Computed values

With r2SCAN, we obtain for Pt3Bi2Se2 (C2/m) a bulk elastic modulus of 66 GPa.

With r2SCAN, we obtain for Sr3PdP4 (Immm) an E_form of -1.08 eV atom⁻¹.

With r²SCAN's bands fitted to HSE06's (with spin-orbit coupling), we obtain for Mg4ZnSe5 (R3m, rhombohedral) an Eg used (HSE06+SOC) of 2.88 eV.

With r2SCAN, we obtain for Ba3Cu2O5 (Immm, orthorhombic) a volume of 16.2 A^3/atom.

With r²SCAN with the coupling to phonons, we obtain for CaCu6Ge2 (P4/mmm) an electronic specific heat coefficient γ calculated with r2SCAN of 7.44 mJ/(mol K²).

With r2SCAN, we obtain for In3VO7 (Cmcm, orthorhombic) a r2SCAN electronic dielectric constant of 6.09.

With G₀W₀@r²SCAN (with r²SCAN's spin-orbit coupling added), we obtain for MgTa2O6 (P42/mnm) a smallest direct bandgap in single-shot GW (G₀W₀) with spin–orbit effects of 4.85 eV and a calculated ΔEg (direct minus fundamental, SOC-corrected G0W0) of 0.05 eV.

Calculations on a (1 1 2)-oriented YPt5Al2 surface (I4/mmm, tetragonal) with r2SCAN yield a surface energy σ of 1.80 J/m^2.